P-decorated Σ7(321)/[-111] STGB in bcc-W, solute coverage 1.06 atoms/nm² | PBEsol (remark: the same calculation in r2SCAN missed its lab check) | segregation energy at the most stable site, relative to the most stable site in bulk W (negative = bound): -2.24 eV